First-principles data

crystal, symmetry, case, theory, remark, result
SnSiO4, Cc, "-1.5% uniaxial strain along [100], other dimensions held", DFT (PBE), doubtful, directionally averaged hole effective mass (harmonic mean) 5.491 mₑ
Rh2CoPtAl4, P4/mmm, -, MACE-MPA-0 (machine-learned potential), -, shear modulus (VRH average) 73.17 GPa; Hill-averaged Young's modulus 195.6 GPa; elastic stiffness c11 297.0 GPa; elastic stiffness c12 130.6 GPa; elastic stiffness c13 177.3 GPa; elastic stiffness c33 229.9 GPa
AgSn2AsBr2, #187, -, DFT (PBEsol), -, volume 26.2 Å3/atom
LaIn3, Pm-3m, -, rSCAN, -, electronic DOS in a window of about ±0.2 eV centered on the Fermi energy 0.501 states/eV per atom